Simulation summary

Formula, Space group, Functional, Lowest optical phonon frequency at Γ (imaginary shown as negative) [cm⁻¹]
Cd1 La1 Mg1 Sc1, "F-43m, no. 216", HSE03, 98.89